| Compound | Symmetry | Case | Theory | Remark | Result |
|---|---|---|---|---|---|
| KRhSeS | C2/m | - | PBEsol | - | formation energy from the elements -0.8 eV/atom |
| InCoF6 | R-3 | Pb substituting for In, 1 in 4 | r2SCAN+rVV10 | - | net magnetic moment of the simulation cell (spin only) 15 Bohr magnetons; largest atomic spin magnetic moment 3.114 Bohr magnetons |
| Ni2AgCuIn8 | P422 | (110) surface, 4.6 Å film | HISS | doubtful | density of electronic states g(E) within roughly 0.2 eV on either side of the Fermi level 0.440 states/eV per atom |
| TiTaWAl | P4mm | (110) surface plane, 9.2 Å thick | r2SCAN+SOC | - | density of electronic states g(E) within roughly 0.2 eV on either side of the Fermi level 0.707 states/eV per atom |